Simulation summary

Q: What does PBEsol give for wurtzite-type AlN with magnesium substituted on 8.33% and zirconium on 8.33% of the cation sites ((0001) film at 0% biaxial strain, one quasi-random Al40Mg4Zr4N48 cell, lowest unconstrained path found for polarization reversal in 48 formula units) (remark: not checked against measurements)?
A: The switching barrier Eb is 80.7 meV per formula unit.

Q: What does PBEsol give for Hf0.5Zr0.5O2, polar orthorhombic phase (Pca21) ((101) film at -2% biaxial strain, one quasi-random Hf16Zr16O64 cell, lowest unconstrained path found for polarization reversal in 32 formula units) (remark: not checked against measurements)?
A: The switching barrier Eb is 29.5 meV per formula unit.

Q: What does HSE06 on r2SCAN+rVV10 geometries give for polar orthorhombic (Pca21) ZrO2 with Er on 6.25% of the cation sites and compensating vacancies on 1.56% of the O sites ((001) film at 0% biaxial strain, one quasi-random Zr30Er2O63 cell, uniform polarization reversal with the polar and spacer layers swapping roles) (remark: not checked against measurements)?
A: The switching barrier Eb is 32.9 meV per formula unit.

Task: estimate the r2SCAN+rVV10 result for polar orthorhombic (Pca21) Hf0.5Zr0.5O2 with Sr on 3.12% of the cation sites and compensating vacancies on 1.56% of the O sites ((001) film at +3% biaxial strain, one quasi-random Zr16Hf15SrO63 cell, uniform polarization reversal with the polar and spacer layers swapping roles) (remark: not checked against measurements; the path passes a structure below both polar states).
Answer: switching barrier Eb 8.5 meV per formula unit

Q: What does LDA give for polar orthorhombic (Pca21) ZrO2 with S on 3.12% of the anion sites (stress-free, Zr32O62S2 cell, lowest unconstrained path found for polarization reversal in 32 formula units) (remark: not checked against measurements)?
A: The switching barrier Eb is 31.6 meV per formula unit.

Q: What does LDA give for polar orthorhombic (Pca21) HfO2 with Mg on 3.12% of the cation sites, compensating vacancies on 1.56% of the O sites and uncompensated vacancies on 1.56% of the O sites (stress-free, one quasi-random Hf31MgO62 cell, uniform polarization reversal with oxygen crossing the cation planes, through Pbcm) (remark: not checked against measurements)?
A: The switching barrier Eb is 153.0 meV per formula unit, the relative energy of the reversed state (initial state = 0, dopants not redistributed) is 9.8 meV per formula unit and the Ps along c (ΔP/2) is 66.2 μC/cm2.

Q: What does LDA give for wurtzite AlN with Be on 16.7% of the cation sites and Ge on 16.7% of the cation sites (stress-free, one quasi-random Al32Be8Ge8N48 cell, uniform polarization reversal through the layered hexagonal structure) (remark: not checked against measurements)?
A: The switching barrier Eb is 295.3 meV per formula unit, the relative energy of the reversed state (initial state = 0, dopants not redistributed) is 0.1 meV per formula unit and the Ps along c (ΔP/2) is 142.0 μC/cm2.

Task: estimate the r2SCAN result for wurtzite-type Al0.67Sc0.33N with magnesium substituted on 4.17% and silicon on 4.17% of the cation sites (stress-free, one quasi-random Al28Sc16Si2Mg2N48 cell, lowest unconstrained path found for polarization reversal in 48 formula units) (remark: not checked against measurements).
Answer: switching barrier Eb 59.4 meV per formula unit

Task: estimate the r2SCAN result for wurtzite ZnO containing 25 at.% calcium relative to total cations ((0001) film at -1% biaxial strain, one quasi-random Zn36Ca12O48 cell, lowest unconstrained path found for polarization reversal in 48 formula units) (remark: not checked against measurements).
Answer: switching barrier Eb 42.7 meV per formula unit

Q: What does LDA give for wurtzite-type AlN with magnesium substituted on 8.33% and hafnium on 8.33% of the cation sites ((0001) film at 0% biaxial strain, one quasi-random Al40Mg4Hf4N48 cell, uniform polarization reversal through the layered hexagonal structure) (remark: not checked against measurements)?
A: The switching barrier Eb is 292.7 meV per formula unit, the relative energy of the reversed state (initial state = 0, dopants not redistributed) is 4.2 meV per formula unit and the Ps along c (ΔP/2) is 124.8 μC/cm2.

Q: What does HSE06 on r2SCAN+rVV10 geometries give for In-substituted wurtzite Zn0.67Mg0.33O (cation-site fraction 8.33%) with compensating cation vacancies (cation-site fraction 4.17%) (stress-free, one quasi-random Zn26Mg16In4O48 cell, uniform polarization reversal through the layered hexagonal structure) (remark: not checked against measurements)?
A: The switching barrier Eb is 13.2 meV per formula unit.

Task: estimate the r2SCAN result for orthorhombic (oIII, Pca2_1) ZrO2 with 1.56% of its oxygen sites left vacant without charge compensation ((111) film at +2% biaxial strain, Zr32O63 cell, uniform polarization reversal through the tetragonal structure) (remark: not checked against measurements).
Answer: switching barrier Eb 28.6 meV per formula unit, relative energy of the reversed state (initial state = 0, dopants not redistributed) 2.4 meV per formula unit and Ps along c (ΔP/2) 46.0 μC/cm2

Q: What does r2SCAN+rVV10 give for polar orthorhombic (Pca21) HfO2 with Mg on 6.25% of the cation sites and compensating vacancies on 3.12% of the O sites ((111) film at +2% biaxial strain, one quasi-random Hf30Mg2O62 cell, uniform polarization reversal with oxygen crossing the cation planes, through Pbcm) (remark: not checked against measurements)?
A: The switching barrier Eb is 185.6 meV per formula unit, the relative energy of the reversed state (initial state = 0, dopants not redistributed) is 25.2 meV per formula unit, the Ps along c (ΔP/2) is 72.1 μC/cm2 and the out-of-plane spontaneous polarization is 41.0 μC/cm2.

Q: What does r2SCAN give for polar orthorhombic (Pca21) HfO2 with La on 6.25% of the cation sites and compensating vacancies on 1.56% of the O sites ((111) film at 0% biaxial strain, one quasi-random Hf30La2O63 cell, uniform polarization reversal through the tetragonal structure) (remark: not checked against measurements; the tetragonal structure is distorted)?
A: The switching barrier Eb is 69.7 meV per formula unit, the relative energy of the reversed state (initial state = 0, dopants not redistributed) is 46.3 meV per formula unit and the Ps along c (ΔP/2) is 46.0 μC/cm2.

Q: What does LDA give for polar orthorhombic (Pca21) HfO2 with Ca on 3.12% of the cation sites and W on 3.12% of the cation sites (stress-free, one quasi-random Hf30CaWO64 cell, uniform polarization reversal through the tetragonal structure) (remark: not checked against measurements; probably an upper bound)?
A: The switching barrier Eb is 64.1 meV per formula unit.

Task: estimate the LDA result for orthorhombic (oIII, Pca2_1) Hf0.5Zr0.5O2 with 1.56% of its oxygen sites left vacant without charge compensation ((111) film at 0% biaxial strain, one quasi-random Hf16Zr16O63 cell, uniform polarization reversal with oxygen crossing the cation planes, through Pbcm) (remark: not checked against measurements).
Answer: switching barrier Eb 142.4 meV per formula unit, relative energy of the reversed state (initial state = 0, dopants not redistributed) 0.0 meV per formula unit and Ps along c (ΔP/2) 65.7 μC/cm2